Calculated properties

With DFT-r2SCAN, we obtain for $\mathrm{V_{N}}^{0}$ (next to 5 Hf and 1 Ti) in tetragonal ordered Hf$_{0.4}$Ti$_{0.6}$N (I4/mmm, tetragonal) (50-atom cell) a mean outward displacement of first-shell atoms from the defect site of 0.017 Å and a largest displacement magnitude among host-lattice atoms of 0.058 Å.
Calculations on $\mathrm{Li_{Na}}^{0}$ in rhombohedral LiNaNb$_{2}$O$_{6}$ (R3, rhombohedral) (40-atom cell) with DFT-PBEsol yield a mean outward displacement of first-shell atoms from the defect site of -0.080 Å and a largest displacement magnitude among host-lattice atoms of 0.134 Å.
With DFT-r2SCAN, we obtain for a neutral Si vacancy (site 4 of 5) in SiGe (P1) (30-atom cell) a mean outward displacement of first-shell atoms from the defect site of -0.227 Å and a largest displacement magnitude among host-lattice atoms of 0.366 Å.
With DFT-PBE, we obtain for $\mathrm{Sn_{Te}}^{0}$ (site 4 of 4) in monoclinic CdSnTe$_{2}$ (P2/m, monoclinic) (24-atom cell) a mean outward displacement of first-shell atoms from the defect site of -0.074 Å and a largest displacement magnitude among host-lattice atoms of 0.333 Å.
Calculations on a neutral C vacancy (site 1 of 3) in Ti5AlSiC3 (R3m) (40-atom cell) with DFT-PBEsol yield a mean outward displacement of first-shell atoms from the defect site of 0.058 Å and a largest displacement magnitude among host-lattice atoms of 0.061 Å.
With DFT-PBE, we obtain for a neutral Ge vacancy (next to 3 Ge and 1 Si) in SnGeSi (P3m1) (36-atom cell) a mean outward displacement of first-shell atoms from the defect site of -0.230 Å and a largest displacement magnitude among host-lattice atoms of 0.363 Å.
Calculations on $\mathrm{Pt_{Cu}}^{0}$ (site 3 of 3) in orthorhombic Cu$_{5}$Pt (Cmmm, orthorhombic) (36-atom cell) with DFT-r2SCAN yield a mean outward displacement of first-shell atoms from the defect site of 0.040 Å and a largest displacement magnitude among host-lattice atoms of 0.077 Å.
Calculations on a neutral Mg vacancy in MgLa6Al (P4/mmm) (32-atom cell) with DFT-PBEsol yield a mean outward displacement of first-shell atoms from the defect site of -0.021 Å and a largest displacement magnitude among host-lattice atoms of 0.096 Å.
With DFT-PBE, we obtain for $\mathrm{In_{Cd}}^{0}$ in tetragonal CdGaInSe$_{4}$ (I-4, tetragonal) (35-atom cell) a mean outward displacement of first-shell atoms from the defect site of 0.041 Å and a largest displacement magnitude among host-lattice atoms of 0.044 Å.
With DFT-r2SCAN, we obtain for a neutral La vacancy in LaYAl6 (P-6m2) (48-atom cell) a mean outward displacement of first-shell atoms from the defect site of -0.224 Å and a largest displacement magnitude among host-lattice atoms of 0.309 Å.
With DFT-PBE, we obtain for a neutral Se vacancy (site 1 of 2) in Cd3S2Se (P3m1) (36-atom cell) a mean outward displacement of first-shell atoms from the defect site of -0.284 Å and a largest displacement magnitude among host-lattice atoms of 0.567 Å.
With DFT-PBEsol, we obtain for $\mathrm{Ag_{Zn}}^{0}$ in rhombohedral AgLi$_{6}$Zn (R-3m, rhombohedral) (32-atom cell) a mean outward displacement of first-shell atoms from the defect site of 0.008 Å and a largest displacement magnitude among host-lattice atoms of 0.008 Å.